Simulation summary

Compound	System	Functional	Remark	Bader charge of the Al atom [e]	Total Bader charge of the ligands [e]	Outward displacement of the Al atom [Å]	Length of the Al atom's shortest bond to the surface [Å]	Number of the Al atom's remaining bonds to the surface
F-terminated α-Al$_{2}$O$_{3}$(0001) (10.2 F/nm²)	top Al atom (originally bonded to 3 F and 3 O) carrying 3 CH3COO (the surface has 3 F fewer), in a rebuilt form of the surface, 1.37 nm² cell	r2SCAN+rVV10	the surface has many rebuilt forms, and lower ones may exist	2.61	-2.57	0.14	1.84	3
α-AlF3(01-12) at its sixfold site	top Al atom (originally bonded to 6 F) carrying 2 NH2 (the surface has 2 F fewer), 1.92 nm² cell	r2SCAN+rVV10	-	2.59	-1.54	-0.19	1.77	3